Crystal; Symmetry; Method; net magnetic moment μ [μ_B/atom]
VCoB3; #63; r2SCAN; 0.00
CaPd3Ti4O12; #204; r2SCAN; 0.00
RbInHfO4; #11; r2SCAN; 0.00
Zr3In; #51; r2SCAN; 0.00
CaMg2Te3; #194; r2SCAN; 0.00
Gd2YO3ClF2; #164; r2SCAN+rVV10; 0.00
Zr2N; #227; r2SCAN; 0.00
weberite-type La3TaO7; -; r2SCAN+rVV10; 0.00
Nb2N3; P-4m2; r2SCAN; 0.00
AcP; P63/mmc; r2SCAN; 0.00
HfTi2ZnGa6Al2; #47; r2SCAN; 0.00
Al4Sb2Te3; #44; r2SCAN+rVV10; 0.00